Relaxed structures from a DFT study of interstitial Cu at the Ga core of the 30° Shockley partial in GaP (F-43m)

They can include metastable forms and reference structures, such as a clean host or a free molecule. Learned potentials proposed many of the starting structures, and made any amorphous part.

The defect in the dipole's cell (CuGa288P288, net moment 1 μB), relaxed in r2SCAN:
577
Lattice="20.6184 -18.908 0.9328 19.5518 18.908 -0.8187 0 0 15.4207" pbc="T T T"
P 12.014 9.052 -0.35
Ga 27.622 9.841 -0.271
P 16.53 5.896 -0.177
Ga 25.434 6.682 -0.194
P 18.741 9.036 -0.154
P 25.411 9.036 -0.197
Ga 14.261 9.822 -0.222
P 14.29 12.188 -0.192
Ga 16.583 3.536 -0.115
Ga 23.274 3.536 -0.092
P 23.219 5.892 -0.144
Ga 18.759 6.676 -0.144
Ga 20.968 9.821 -0.147
P 20.977 12.18 -0.111
Ga 16.536 12.969 -0.119
Ga 23.2 12.971 -0.137
P 23.235 15.329 -0.063
Ga 14.57 0.383 0.047
P 16.611 15.329 -0.023
Ga 18.852 16.133 -0.004
P 12.403 -0.421 0.097
Ga 25.816 -2.753 0.23
Ga 12.454 -2.781 0.266
P 30.446 -3.458 0.434
Ga 10.312 -6.013 0.457
Ga 30.41 -5.845 0.488
P 10.308 -3.702 0.461
P 8.072 -6.729 0.579
Ga 5.895 -2.765 0.705
Ga 32.717 -2.698 0.851
P 5.977 -0.396 0.866
Ga 3.815 0.407 0.934
P 39.654 -0.407 1.072
Ga 37.459 0.399 1.135
P 32.881 -0.352 1.234
P 4.068 2.767 1.162
Ga 6.339 3.53 1.23
P 6.388 5.9 1.322
Ga 33.17 3.61 1.448
P 33.203 5.955 1.48
Ga 8.642 6.655 1.494
P 10.973 2.69 1.622
P 30.957 2.886 1.611
Ga 28.758 6.73 1.611
P 28.744 9.073 1.632
Ga 10.895 9.853 1.558
Ga 13.196 3.522 1.725
P 13.157 5.89 1.653
P 26.556 5.908 1.723
Ga 15.394 6.674 1.736
P 15.386 9.038 1.718
Ga 24.298 9.818 1.739
P 17.715 2.747 1.835
P 24.398 2.75 1.837
Ga 19.935 3.532 1.845
Ga 26.603 3.55 1.778
P 19.879 5.89 1.791
Ga 22.101 6.675 1.783
P 22.078 9.031 1.776
Ga 17.622 9.819 1.772
P 17.641 12.181 1.81
P 24.296 12.17 1.773
Ga 19.874 12.971 1.828
P 9.148 -0.592 1.862
P 28.892 -0.392 1.879
Ga 24.511 0.393 1.938
P 19.931 15.331 1.915
Ga 22.16 16.134 1.892
P 15.634 -0.399 2.018
P 22.308 -0.404 1.968
Ga 11.239 0.351 1.994
Ga 17.841 0.391 1.979
P 18.018 -16.14 2.128
Ga 20.243 -15.344 2.096
P 20.225 -3.545 2.101
Ga 15.758 -2.757 2.124
Ga 22.445 -2.761 2.103
P 20.3 -12.982 2.168
Ga 15.867 -12.178 2.224
Ga 22.533 -12.199 2.178
P 15.868 -9.825 2.245
P 22.551 -9.835 2.203
Ga 24.786 -9.056 2.246
Ga 18.088 -9.043 2.203
P 18.063 -6.686 2.184
P 24.776 -6.691 2.217
Ga 20.285 -5.903 2.169
P 13.555 -3.554 2.205
P 26.969 -3.537 2.195
Ga 30.947 0.628 2.233
Ga 13.604 -5.91 2.258
Ga 27.01 -5.901 2.286
Ga 29.199 -2.713 2.256
P 29.28 -9.867 2.388
Ga 11.418 -9.068 2.37
P 11.401 -6.722 2.395
P 31.538 -6.672 2.444
Ga 9.179 -2.849 2.362
Ga 6.959 -5.955 2.524
P 6.973 -3.613 2.587
Ga 33.79 -5.915 2.657
P 33.85 -3.552 2.755
Ga 36.117 -2.777 2.84
Ga 7.242 0.376 2.772
P 2.747 -0.405 2.865
Ga 0.553 0.402 2.923
P 36.344 -0.418 3.037
Ga 34.154 0.364 3.133
P 7.484 2.721 3.163
P 34.253 2.753 3.33
Ga 32.098 6.726 3.426
Ga 9.765 3.439 3.472
Ga 29.884 3.699 3.548
P 9.772 5.835 3.456
P 29.859 6.019 3.54
P 12.016 9.039 3.51
Ga 12.009 6.658 3.557
Ga 14.258 9.824 3.634
Ga 27.635 9.831 3.582
P 14.344 2.738 3.695
P 27.723 2.763 3.692
Ga 16.576 3.527 3.743
P 16.524 5.888 3.679
P 23.225 5.894 3.708
Ga 18.755 6.672 3.712
Ga 25.44 6.692 3.654
P 18.74 9.032 3.701
P 25.415 9.044 3.656
Ga 20.968 9.819 3.708
P 14.282 12.193 3.664
P 20.981 12.18 3.744
Ga 16.526 12.969 3.739
Ga 23.206 12.971 3.718
Ga 27.79 0.383 3.808
P 21.066 2.746 3.78
Ga 23.276 3.537 3.756
P 16.582 15.331 3.835
P 23.254 15.333 3.795
P 18.989 -0.402 3.899
P 25.597 -0.403 3.894
Ga 14.474 0.384 3.928
Ga 21.189 0.39 3.881
Ga 18.824 16.132 3.852
P 21.338 -16.138 4.017
Ga 23.58 -15.344 4.027
P 16.89 -3.549 4.046
Ga 19.098 -2.759 4.016
P 12.248 -0.418 4.022
Ga 16.91 -15.346 4.07
P 16.965 -12.983 4.135
P 23.644 -12.981 4.109
Ga 19.188 -12.195 4.102
P 19.199 -9.833 4.127
Ga 21.427 -9.051 4.126
P 21.407 -6.69 4.105
Ga 16.947 -5.905 4.112
Ga 23.636 -5.911 4.127
P 23.578 -3.55 4.052
Ga 12.434 -2.771 4.133
Ga 25.802 -2.754 4.081
Ga 25.888 -12.205 4.171
P 25.916 -9.834 4.187
Ga 14.758 -9.047 4.182
P 14.734 -6.695 4.168
P 28.17 -6.669 4.238
P 30.444 -3.447 4.238
P 12.546 -9.844 4.266
Ga 28.159 -9.052 4.289
Ga 10.271 -5.915 4.326
Ga 30.411 -5.839 4.329
P 10.231 -3.545 4.344
P 8.066 -6.727 4.434
Ga 5.931 -2.789 4.554
Ga 32.737 -2.733 4.68
P 6.121 -0.421 4.702
Ga 31.013 0.627 4.713
Ga 3.909 0.398 4.783
P 39.588 -0.407 4.938
Ga 37.391 0.399 5.006
P 4.083 2.763 5.014
P 33.058 -0.412 5.076
Ga 6.343 3.537 5.075
P 6.391 5.904 5.172
Ga 33.189 3.61 5.276
P 33.21 5.954 5.332
Ga 8.643 6.658 5.345
P 30.99 2.866 5.424
Ga 10.894 9.853 5.409
P 10.936 2.669 5.496
P 13.147 5.873 5.514
Ga 28.757 6.731 5.495
P 28.745 9.072 5.501
Ga 13.185 3.5 5.59
Ga 26.591 3.564 5.595
P 19.883 5.889 5.645
P 26.55 5.917 5.576
Ga 15.388 6.665 5.591
Ga 22.104 6.673 5.636
P 15.382 9.031 5.571
P 22.078 9.029 5.631
Ga 17.62 9.814 5.626
Ga 24.298 9.811 5.596
P 24.291 12.164 5.633
P 29.06 -0.344 5.704
P 17.724 2.747 5.686
P 24.39 2.752 5.689
Ga 19.943 3.532 5.698
P 17.64 12.176 5.661
Ga 19.872 12.968 5.679
Ga 22.152 16.136 5.736
P 15.678 -0.407 5.825
P 22.285 -0.406 5.83
Ga 17.873 0.391 5.808
Ga 24.477 0.395 5.795
P 19.925 15.329 5.758
P 18 -16.141 5.985
Ga 20.229 -15.342 5.953
P 20.293 -12.981 6.024
Ga 22.526 -12.193 6.034
P 18.062 -6.688 6.042
Ga 20.282 -5.906 6.025
P 13.578 -3.572 6.036
P 20.216 -3.548 5.957
P 26.982 -3.522 6.038
Ga 15.777 -2.765 5.968
Ga 22.43 -2.762 5.952
Ga 11.169 0.352 6.013
Ga 15.872 -12.179 6.076
P 15.869 -9.825 6.102
P 22.549 -9.83 6.058
Ga 24.786 -9.051 6.102
Ga 18.089 -9.045 6.059
P 24.779 -6.684 6.07
Ga 13.618 -5.927 6.101
Ga 27.016 -5.891 6.133
Ga 29.217 -2.682 6.062
P 29.28 -9.866 6.241
Ga 11.423 -9.087 6.199
P 11.414 -6.746 6.198
P 31.534 -6.671 6.291
Ga 6.956 -5.972 6.384
Ga 9.163 -2.895 6.373
Ga 33.785 -5.914 6.52
P 6.953 -3.628 6.468
P 33.827 -3.549 6.627
Ga 36.094 -2.768 6.704
P 2.743 -0.401 6.677
Ga 0.551 0.404 6.742
Ga 7.071 0.402 6.714
P 36.276 -0.403 6.929
Ga 34.075 0.425 7.036
P 7.458 2.735 7.024
P 9.152 -0.601 7.059
P 34.238 2.786 7.193
Ga 9.756 3.457 7.343
P 9.764 5.846 7.313
Ga 32.094 6.719 7.279
Ga 29.898 3.576 7.386
P 29.879 5.935 7.394
Ga 12.007 6.663 7.414
P 12.014 9.047 7.365
Ga 27.623 9.83 7.439
Ga 27.805 0.468 7.511
P 14.37 2.74 7.548
P 27.695 2.803 7.53
P 16.531 5.896 7.533
Ga 25.435 6.678 7.515
P 25.411 9.032 7.514
Ga 14.26 9.821 7.488
P 14.288 12.189 7.516
P 21.065 2.744 7.639
Ga 16.592 3.538 7.594
Ga 23.277 3.536 7.613
P 23.22 5.891 7.566
Ga 18.761 6.675 7.566
P 18.74 9.034 7.557
Ga 20.967 9.817 7.563
P 20.972 12.176 7.6
Ga 16.532 12.968 7.59
Ga 23.194 12.962 7.573
P 23.215 15.32 7.648
P 25.631 -0.394 7.713
Ga 21.176 0.387 7.747
P 16.594 15.329 7.678
Ga 18.836 16.133 7.703
P 12.469 -0.447 7.822
P 18.971 -0.401 7.765
Ga 14.623 0.393 7.751
P 21.339 -16.137 7.865
Ga 16.908 -15.342 7.931
Ga 23.58 -15.343 7.875
P 16.886 -3.548 7.908
P 23.564 -3.548 7.898
Ga 19.097 -2.758 7.877
Ga 25.778 -2.75 7.9
P 16.962 -12.981 7.993
P 23.643 -12.981 7.959
Ga 19.186 -12.194 7.96
Ga 25.888 -12.21 8.025
P 19.2 -9.833 7.984
P 25.913 -9.839 8.042
Ga 14.751 -9.053 8.039
Ga 21.427 -9.051 7.982
P 14.727 -6.698 8.029
P 21.408 -6.69 7.96
Ga 16.943 -5.906 7.97
Ga 23.636 -5.91 7.979
Ga 12.494 -2.813 7.979
P 12.532 -9.839 8.124
Ga 28.157 -9.057 8.142
P 28.162 -6.674 8.089
P 30.44 -3.464 8.058
Ga 10.32 -6.062 8.162
Ga 30.404 -5.856 8.176
P 10.348 -3.749 8.166
P 8.073 -6.74 8.288
Ga 5.871 -2.791 8.412
Ga 32.709 -2.708 8.556
P 5.908 -0.415 8.565
Ga 3.76 0.422 8.654
P 39.631 -0.407 8.782
Ga 37.438 0.399 8.836
P 32.897 -0.364 8.934
P 4.061 2.773 8.874
Ga 6.335 3.537 8.944
P 6.386 5.904 9.035
Ga 33.174 3.598 9.157
P 33.199 5.945 9.192
Ga 8.64 6.661 9.207
P 9.218 -0.608 9.332
P 10.985 2.696 9.328
P 30.955 2.862 9.344
Ga 28.758 6.73 9.321
P 28.745 9.072 9.345
Ga 10.894 9.859 9.267
Ga 13.212 3.528 9.438
P 13.161 5.893 9.365
P 26.556 5.906 9.435
Ga 15.399 6.677 9.447
P 15.387 9.04 9.428
P 28.811 -0.35 9.51
P 17.723 2.748 9.545
P 24.395 2.75 9.547
Ga 26.597 3.549 9.482
P 19.883 5.891 9.501
Ga 22.104 6.676 9.494
P 22.08 9.032 9.487
Ga 17.623 9.821 9.482
Ga 24.301 9.817 9.451
P 17.64 12.183 9.519
P 24.299 12.171 9.483
Ga 19.872 12.97 9.538
Ga 24.518 0.395 9.64
Ga 19.942 3.533 9.555
P 19.921 15.331 9.62
Ga 22.148 16.132 9.603
Ga 29.051 -2.741 9.74
P 15.666 -0.402 9.722
P 22.314 -0.403 9.68
Ga 11.314 0.368 9.677
Ga 17.865 0.392 9.688
P 18.012 -16.141 9.835
Ga 20.237 -15.343 9.806
P 20.227 -3.545 9.816
Ga 15.778 -2.761 9.835
Ga 22.446 -2.76 9.817
P 20.295 -12.982 9.879
Ga 15.866 -12.185 9.935
Ga 22.528 -12.199 9.89
P 22.545 -9.837 9.914
Ga 18.087 -9.046 9.915
P 18.064 -6.688 9.897
P 24.762 -6.698 9.927
Ga 20.286 -5.904 9.881
P 13.579 -3.57 9.919
P 26.886 -3.563 9.882
Ga 30.952 0.586 9.878
P 15.866 -9.83 9.958
Ga 24.78 -9.061 9.957
Ga 13.616 -5.926 9.967
Ga 26.996 -5.926 9.986
Ga 9.2 -2.897 10.021
P 29.279 -9.86 10.098
Ga 11.424 -9.085 10.079
P 11.414 -6.743 10.102
P 31.539 -6.657 10.142
Ga 6.964 -5.957 10.231
P 6.979 -3.608 10.285
Ga 33.797 -5.91 10.368
Ga 7.218 0.379 10.374
P 33.848 -3.547 10.468
Ga 36.117 -2.777 10.548
P 2.719 -0.407 10.578
Ga 0.531 0.406 10.634
P 36.345 -0.418 10.75
Ga 34.163 0.372 10.845
P 7.506 2.707 10.857
P 34.26 2.756 11.04
Ga 32.101 6.724 11.139
Ga 9.788 3.448 11.188
P 9.775 5.842 11.162
P 12.016 9.05 11.22
Ga 29.876 3.706 11.254
P 29.859 6.022 11.252
Ga 12.012 6.666 11.268
Ga 14.261 9.828 11.344
Ga 27.633 9.838 11.292
Cu 29.949 -1.219 11.382
P 14.355 2.744 11.405
P 27.719 2.777 11.409
P 16.529 5.893 11.389
P 23.225 5.894 11.419
Ga 18.759 6.675 11.422
Ga 25.44 6.689 11.368
P 18.742 9.035 11.411
P 25.417 9.043 11.368
Ga 20.97 9.822 11.418
P 14.284 12.197 11.375
Ga 23.209 12.974 11.427
Ga 27.757 0.413 11.535
P 21.067 2.746 11.493
Ga 16.585 3.532 11.453
Ga 23.276 3.537 11.47
P 20.983 12.183 11.453
Ga 16.529 12.972 11.451
P 16.585 15.334 11.545
P 23.26 15.335 11.497
P 18.994 -0.401 11.617
P 25.59 -0.406 11.613
Ga 14.499 0.39 11.616
Ga 21.195 0.39 11.598
Ga 18.827 16.132 11.563
P 21.334 -16.135 11.727
Ga 23.577 -15.341 11.742
Ga 19.104 -2.758 11.733
P 12.285 -0.42 11.685
Ga 16.918 -15.343 11.781
P 16.965 -12.982 11.848
P 23.644 -12.978 11.82
Ga 19.188 -12.193 11.815
P 19.199 -9.832 11.84
Ga 21.427 -9.049 11.839
P 21.408 -6.688 11.819
Ga 16.948 -5.905 11.825
Ga 23.637 -5.91 11.844
P 16.895 -3.548 11.765
P 23.581 -3.549 11.77
Ga 12.444 -2.776 11.83
Ga 25.805 -2.753 11.814
Ga 25.889 -12.202 11.886
P 25.917 -9.83 11.898
Ga 14.758 -9.049 11.896
P 14.735 -6.696 11.886
P 28.165 -6.654 11.946
P 12.546 -9.844 11.983
Ga 28.163 -9.045 12.001
Ga 10.276 -5.918 12.015
Ga 30.407 -5.835 12.02
P 10.24 -3.548 12.015
P 30.495 -3.392 12.012
P 8.068 -6.721 12.143
Ga 5.938 -2.78 12.261
Ga 32.79 -2.737 12.432
P 6.151 -0.414 12.357
Ga 3.927 0.396 12.464
Ga 31.077 0.638 12.537
P 39.588 -0.406 12.655
Ga 37.394 0.402 12.724
P 4.091 2.761 12.718
P 33.117 -0.404 12.815
Ga 6.357 3.521 12.786
P 6.398 5.895 12.877
Ga 33.205 3.612 12.99
P 33.21 5.956 13.047
P 30.991 2.883 13.122
Ga 8.648 6.659 13.057
Ga 10.893 9.87 13.117
P 10.958 2.691 13.192
P 13.155 5.885 13.222
Ga 28.752 6.741 13.205
P 28.742 9.081 13.21
Ga 13.194 3.514 13.299
Ga 26.589 3.556 13.33
P 26.551 5.912 13.291
Ga 15.393 6.673 13.301
Ga 22.104 6.675 13.347
P 15.386 9.038 13.281
P 22.079 9.031 13.341
Ga 17.623 9.819 13.336
Ga 24.3 9.816 13.307
P 24.296 12.169 13.342
P 17.722 2.748 13.399
P 24.388 2.751 13.404
Ga 19.941 3.533 13.411
P 19.883 5.891 13.356
P 17.645 12.181 13.371
Ga 19.878 12.972 13.39
Ga 22.166 16.138 13.445
P 15.659 -0.402 13.54
P 22.289 -0.406 13.549
P 29.063 -0.338 13.49
Ga 17.859 0.391 13.521
Ga 24.483 0.395 13.527
P 19.936 15.333 13.468
Ga 11.149 0.357 13.614
P 18.004 -16.138 13.697
Ga 20.233 -15.341 13.666
P 20.296 -12.979 13.735
Ga 22.529 -12.192 13.747
Ga 20.283 -5.904 13.74
P 20.222 -3.546 13.675
Ga 15.765 -2.759 13.678
Ga 22.44 -2.762 13.678
Ga 15.874 -12.177 13.79
P 15.868 -9.823 13.817
P 22.552 -9.828 13.769
Ga 18.088 -9.042 13.773
Ga 24.789 -9.049 13.815
P 18.062 -6.685 13.757
P 24.784 -6.681 13.785
Ga 13.61 -5.916 13.812
P 13.564 -3.56 13.753
P 26.999 -3.517 13.762
Ga 11.418 -9.069 13.912
P 11.404 -6.725 13.911
Ga 27.021 -5.887 13.856
Ga 29.244 -2.703 13.881
P 29.282 -9.86 13.952
P 31.53 -6.643 14.001
Ga 9.171 -2.85 14.031
Ga 6.958 -5.954 14.096
Ga 33.792 -5.909 14.233
P 6.965 -3.613 14.171
P 33.865 -3.547 14.365
Ga 36.121 -2.765 14.427
P 2.775 -0.4 14.377
Ga 0.576 0.403 14.45
Ga 7.139 0.386 14.388
P 9.216 -0.582 14.495
P 36.296 -0.401 14.654
P 7.471 2.728 14.732
Ga 34.103 0.434 14.788
P 34.246 2.794 14.912
Ga 9.763 3.447 15.049
P 9.769 5.842 15.021
Ga 32.091 6.728 14.993
Ga 29.889 3.586 15.102
P 29.875 5.943 15.094
Ga 12.007 6.667 15.12
P 14.362 2.739 15.259
P 27.7 2.779 15.253
P 25.633 -0.4 15.44
Ga 27.821 0.434 15.375
P 21.062 2.744 15.351
P 18.957 -0.4 15.478
Ga 21.166 0.387 15.461
P 21.347 -16.138 15.574
Ga 16.916 -15.337 15.645
Ga 23.59 -15.347 15.586
P 16.875 -3.542 15.619
P 23.589 -3.546 15.619
Ga 19.089 -2.757 15.588
P 16.967 -12.977 15.705
P 23.648 -12.983 15.667
Ga 19.19 -12.192 15.672
Ga 25.895 -12.214 15.733
P 19.203 -9.831 15.695
Ga 21.43 -9.048 15.694
P 14.719 -6.688 15.741
P 21.413 -6.687 15.672
Ga 16.935 -5.9 15.681
Ga 23.642 -5.906 15.696
P 12.527 -9.827 15.835
P 25.918 -9.841 15.751
Ga 14.747 -9.044 15.751
P 28.169 -6.67 15.807
Ga 28.16 -9.053 15.856
